Computed values

Within r2SCAN+rVV10, AgAu2Te4 [I41/a] is found to have a plasma energy ħω_p of 2.04 eV, a √⟨v_F²⟩ of 3.26 ×10⁵ m/s, a ρ0 × λ of 42.1 ×10⁻¹⁶ Ω m², a minimum plasma energy ħω_p of 1.14 eV, a largest principal value of ωp of 2.37 eV and a product of resistivity and electron mean free path along the most favourable axis of 31.8 ×10⁻¹⁶ Ω m².

Sc2MgIr4Al [P4/mmm] was studied in r²SCAN, where its imaginary part of the interband dielectric function at 3 eV equals 11 and its imaginary part of the interband dielectric function at 5 eV equals 16.

As1 N1 Ni2 Y1 [Cmcm, orthorhombic] was studied in r²SCAN, where its unscreened plasma energy of the conduction electrons equals 3.57 eV, its unscreened plasma energy (minimum over polarisation directions) equals 3.17 eV, its first (lowest) plasmon energy equals 17.86 eV, its plasmonic figure of merit −ε′/ε″ at 633 nm equals 0.10, its absorptance averaged over the solar spectrum in the opaque limit equals 50 % and its visible light transmittance of a 10 nm film equals 40 %.

Rb1 Rh3 S5 [C2/m, monoclinic] was studied in r2SCAN with spin–orbit coupling, where its energy separation of the spin-split valence bands equals 0.00 meV, its spin-splitting coefficient αVB equals 0.00 eV Å, its SOC-induced conduction-band spin splitting equals 0.00 meV and its spin-splitting coefficient α for conduction electrons equals 0.00 eV Å.

Fe3Sb2O4Br4 [Cmce] was studied in r2SCAN+U+rVV10, where its a-axis electron effective mass equals 0.54 m_e, its c-axis electron effective mass equals 1.6 m_e and its effective electron mass in the b direction equals 9.1 m_e.

Ta8Nb2Al [P-1] was studied in r²SCAN (remark: metallic, and in good metals electrons carry most of the heat), where its bulk-to-shear modulus ratio equals 3.64, its longitudinal sound velocity vL equals 4.27 km s⁻¹, its S-wave velocity VS equals 1.92 km s⁻¹, its vm equals 2.16 km s⁻¹, its θD equals 246 K and its minimum lattice contribution to the thermal conductivity equals 0.66 W/(m·K).

tetragonal LiMnO2 [I41/amd] was studied in r2SCAN+U, where its minimum Mn–O interatomic distance equals 1.93 Å and its minimum Li–O interatomic distance equals 2.08 Å.

Within r²SCAN, Cu8 In1 Mg3 [P3m1, trigonal] is found to have an unscreened plasma energy of the conduction electrons of 5.45 eV, an unscreened plasma energy (minimum over polarisation directions) of 4.40 eV, a first (lowest) plasmon energy of 11.51 eV, a plasmonic figure of merit −ε′/ε″ at 633 nm of 1.1, an absorptance averaged over the solar spectrum in the opaque limit of 22 % and a visible light transmittance of a 10 nm film of 30 %.